Calculated properties

Q: What does r2SCAN give for Mg2Sn(CN2)N2 (P-3m1) (temperature: 300)?
A: The r2SCAN BTE lattice thermal conductivity along c at room temperature is 8.24 W m-1 K-1.